DFT results

| compound | system | method | shortest interfacial Al–Ru bond, adsorbate Al to surface Ru [angstrom] | shortest interfacial C–Ru bond, adsorbate C to surface Ru [angstrom] | shortest interfacial H–Ru bond, adsorbate H to surface Ru [angstrom] | shortest interfacial O–Ru bond, adsorbate O to surface Ru [angstrom] | maximum Al–C bond distance in the adsorbate [angstrom] | internal C-H bond length of the adsorbate [angstrom] |
|---|---|---|---|---|---|---|---|---|
| Al(acac)(CH3)2 adsorbate on the (10-11) facet of ruthenium | acac: acetylacetonate | rev-vdW-DF2 | 2.55 | 2.12 | 1.89 | 2.14 | 2.49 | 1.18 |